Computed values

Within GGA-PBEsol, an isolated silver adatom on the (110) surface of tungsten subjected to 1.5% tensile biaxial strain (remark: not checked against measurements) is found to have a lowest hopping diffusion barrier of 0.227 eV.

a single Ta adatom on Cu(111) under 1.5% of biaxial tension was studied in GGA-PBEsol (remark: not checked against measurements), where its lowest hopping diffusion barrier equals 0.053 eV.